Calculated properties

## Ga3AsN2 in Cmc21
PET-OMAD-S (machine-learned potential) results
atomic volume: 14.3 A^3/atom

## Ti2NbZn in Cmmm
r2SCAN meta-GGA results
atomic volume: 16.4 A^3/atom

## Mo-Nb-Ru-Cu compound MoNbRuCu in P2/m
DFT (PBEsol) results
atomic volume: 14.4 A^3/atom

## Mg₄TeS₂Se in Pmm2
OFR2 results
atomic volume: 25.4 A^3/atom

## TiNi5Sb in P4/mmm
LAK results
atomic volume: 14.0 A^3/atom

## ZrTi₂S₃Se₃ in P3m1
optB88-vdW results
atomic volume: 22.2 A^3/atom

## Zn2SiGeSb4 in I-4
rev-vdW-DF2 results
atomic volume: 29.2 A^3/atom

## Mn-Cu-Zn compound MnCuZn₆ in P4/mmm, biaxially strained by -1% in the (001) plane
DFT (PBEsol) results
remark: doubtful: it relaxed to a cell whose proportions differ from the given one's by over 8%
atomic volume: 13.0 A^3/atom